Calculated properties

LaIrIn4 in Pmma, neutral La vacancy, 24-atom cell, from the pure elements
functional: r2SCAN meta-GGA
E_form: 2.70 eV

AuCu3Al2(001) slab in I4_1/amd, #141, 5.7-Å-thick slab
functional: HSE06 hybrid DFT
remark: doubtful
D(E) averaged from about 0.2 eV below to about 0.2 eV above EF: 0.210 states/eV per atom

Ir2ZnAl(110) slab in Fm-3m, #225, 6.3-Å-thick slab
functional: HISS+SOC
remark: doubtful: it includes the strain energy of another functional's geometry
surface energy σ: 2.50 J m-2

Fe6GaSi in P4/mmm, #123, Os atom occupying a Fe lattice site (OsFe) (site 2 of 3), x_Os = 16.7%
functional: HLE17
D(E) averaged from about 0.4 eV below to about 0.4 eV above EF: 0.754 states/eV per atom
spin polarization near the Fermi level: -60.39 %
net spin magnetic moment per cell: 13.24 μB
largest single-site spin moment (m_max): 2.612 μB

Ga2Al2P3As in Cmm2, #35, neutral Al on the As site (AlAs), 32-atom supercell, elemental reference states
functional: SCAN
remark: doubtful: it includes the strain energy of another functional's geometry
E_form: 3.68 eV

Ba2Pt3PdZn4 in P-4m2, neutral Zn vacancy (site 1 of 3), 30-atom cell, from the pure elements
functional: r2SCAN+SOC
remark: doubtful: it includes the strain energy of another functional's geometry
E_form: 1.37 eV

CsCl-type PdIn, Ga atom occupying a Pd lattice site (GaPd), 1 out of 16
functional: MS0
D(E) averaged from about 0.4 eV below to about 0.4 eV above EF: 0.327 states/eV per atom

Ti2MoCr3 in P4/mmm, #123
functional: rev-vdW-DF2
D(E) averaged from about 0.4 eV below to about 0.4 eV above EF: 1.346 states/eV per atom

Bi2O2Se (bismuth oxyselenide) in I4/mmm, #139, Te atom occupying a Se lattice site (TeSe), x_Te = 7.69%
functional: HISS+SOC
remark: doubtful: the step to a band edge, which was taken from another method's bands, may not hold here
computed largest spacing between adjacent energy levels near the Fermi level: 1.063 eV
computed energy gap between occupied and unoccupied states: 1.063 eV

Mn2Ga5 in P4/mbm, #127, Cu atom occupying a Mn lattice site (CuMn), 1 out of 12
functional: r2SCAN meta-GGA
lattice parameter a: 8.801 Å
unit-cell parameter c: 2.709 Å
mean dopant–neighbour distance over the 12 closest atoms: 2.684 Å
atomic volume change ΔΩ/Ω0: 0.681 %

InAu2Sb in Pmmn, (100) surface, 8.8 Å film
functional: DFT-LDA
remark: doubtful: it includes the strain energy of another functional's geometry
surface energy σ: 0.98 J m-2

Cd3Hg2S3Se2(100) slab in C2, #5, 18.8-Å-thick slab
functional: r2SCAN meta-GGA
E_vac − E_CBM: 5.22 eV